First-principles data

Formula & Case & Method & Remark & Result \\
\hline
an isolated pair of neutral Se and Sb atoms & lowest electronic state found, relative to the separate atoms & scalar-relativistic r2SCAN & not checked against measurements & V(r = 0.7 Å) 855.2 eV; V(r = 0.8 Å) 521.8 eV; V(r = 0.9 Å) 319.2 eV; V(r = 1 Å) 199.8 eV; V(r = 1.1 Å) 128.5 eV; V(r = 1.2 Å) 84.29 eV \\
isolated system of one neutral cobalt atom and one neutral osmium atom & lowest electronic state found, relative to the separate atoms & scalar-relativistic Hartree-Fock & not checked against measurements; lacks spin-orbit coupling, which matters here & V(r = 1 Å) 141.4 eV; V(r = 1.1 Å) 86.64 eV; V(r = 1.2 Å) 54.28 eV; V(r = 1.3 Å) 35.36 eV; V(r = 1.4 Å) 24.56 eV; V(r = 1.5 Å) 17.26 eV \\
isolated system of one neutral potassium atom and one neutral arsenic atom & lowest electronic state found, relative to the separate atoms & scalar-relativistic MP2 & not checked against measurements & V(r = 2.6 Å) -0.386 eV \\
pair of neutral Pd atoms in vacuum & lowest electronic state found, relative to the separate atoms & scalar-relativistic Hartree-Fock & not checked against measurements & V(r = 0.8 Å) 573.0 eV; V(r = 0.9 Å) 342.5 eV; V(r = 1 Å) 213.3 eV; V(r = 1.1 Å) 137.2 eV; V(r = 1.2 Å) 88.81 eV; V(r = 1.3 Å) 58.57 eV \\
an isolated pair of neutral C and W atoms & lowest electronic state found, relative to the separate atoms & scalar-relativistic CCSD(T) & not checked against measurements & V(r = 0.2 Å) 7054.9 eV; V(r = 0.25 Å) 4295.9 eV; V(r = 0.3 Å) 2800.7 eV; V(r = 0.35 Å) 1890.2 eV; V(r = 0.4 Å) 1306.8 eV; V(r = 0.45 Å) 926.9 eV \\
isolated system of one neutral xenon atom and one neutral lead atom & lowest electronic state found, relative to the separate atoms & scalar-relativistic ωB97M-V & not checked against measurements; lacks spin-orbit coupling, which matters here & V(r = 2 Å) 10.17 eV; V(r = 2.2 Å) 5.040 eV; V(r = 2.4 Å) 2.394 eV; V(r = 2.6 Å) 1.045 eV; V(r = 2.8 Å) 0.377 eV; V(r = 3 Å) 0.065 eV \\
isolated system of one neutral selenium atom and one neutral xenon atom & lowest electronic state found, relative to the separate atoms & scalar-relativistic r2SCAN & not checked against measurements & V(r = 0.7 Å) 909.6 eV; V(r = 0.8 Å) 554.3 eV; V(r = 0.9 Å) 346.8 eV; V(r = 1 Å) 225.9 eV; V(r = 1.1 Å) 151.9 eV; V(r = 1.2 Å) 103.9 eV \\
isolated system of one neutral manganese atom and one neutral nickel atom & lowest electronic state found, relative to the separate atoms & scalar-relativistic MP2 & not checked against measurements; less sure, as one determinant describes the pair poorly & V(r = 0.5 Å) 1138.8 eV; V(r = 1.6 Å) 2.353 eV; V(r = 1.8 Å) 1.060 eV \\
an isolated pair of neutral Cu and Zr atoms & lowest electronic state found, relative to the separate atoms & scalar-relativistic PBE0 & not checked against measurements & V(r = 2 Å) -0.394 eV; V(r = 2.2 Å) -1.405 eV \\
isolated system of one neutral strontium atom and one neutral thallium atom & lowest electronic state found, relative to the separate atoms & scalar-relativistic r2SCAN & not checked against measurements; lacks spin-orbit coupling, which matters here & V(r = 1.1 Å) 178.8 eV; V(r = 1.2 Å) 119.3 eV; V(r = 1.3 Å) 81.16 eV; V(r = 1.4 Å) 56.03 eV; V(r = 1.5 Å) 39.13 eV; V(r = 1.6 Å) 27.46 eV \\
isolated system of one neutral rubidium atom and one neutral lanthanum atom & lowest electronic state found, relative to the separate atoms & scalar-relativistic r2SCAN & not checked against measurements; r2SCAN's free La atom has a configuration that isn't the lowest in CCSD(T) & V(r = 3 Å) -0.136 eV; V(r = 3.25 Å) -0.370 eV \\
isolated system of one neutral cesium atom and one neutral tantalum atom & lowest electronic state found, relative to the separate atoms & scalar-relativistic CCSD(T) & not checked against measurements; lacks spin-orbit coupling, which matters here; less sure, as one determinant describes the pair poorly & V(r = 2 Å) 6.260 eV; V(r = 2.2 Å) 2.736 eV \\
isolated system of one neutral silicon atom and one neutral iron atom & lowest electronic state found, relative to the separate atoms & scalar-relativistic CCSD(T) & not checked against measurements & V(r = 2 Å) -1.661 eV \\
an isolated pair of neutral Al and Ir atoms & lowest electronic state found, relative to the separate atoms & scalar-relativistic MP2 & not checked against measurements; lacks spin-orbit coupling, which matters here & V(r = 0.9 Å) 181.0 eV; V(r = 1 Å) 113.2 eV; V(r = 1.1 Å) 70.82 eV; V(r = 1.2 Å) 43.86 eV; V(r = 1.3 Å) 26.78 eV; V(r = 1.4 Å) 15.45 eV \\
isolated system of one neutral ruthenium atom and one neutral cesium atom & lowest electronic state found, relative to the separate atoms & scalar-relativistic ωB97M-V & not checked against measurements & V(r = 1.4 Å) 46.62 eV; V(r = 1.5 Å) 29.53 eV; V(r = 1.6 Å) 18.19 eV; V(r = 1.8 Å) 5.991 eV; V(r = 2 Å) 1.089 eV; V(r = 2.2 Å) -0.533 eV \\
isolated system of one neutral scandium atom and one neutral cesium atom & lowest electronic state found, relative to the separate atoms & scalar-relativistic ωB97M-V & not checked against measurements & V(r = 2 Å) 5.874 eV; V(r = 2.2 Å) 2.907 eV; V(r = 2.4 Å) 1.449 eV; V(r = 2.6 Å) 0.726 eV; V(r = 2.8 Å) 0.346 eV; V(r = 3 Å) 0.140 eV \\